First-principles data

compound & symmetry & functional & density of states N(E) averaged over approximately EF ± 0.2 eV [states/eV per atom] & average electron speed at the Fermi level [10⁵ m/s] \\
\hline
rhombohedral GaCuNiLa & R3m & SG4 & 0.718 & 3.868 \\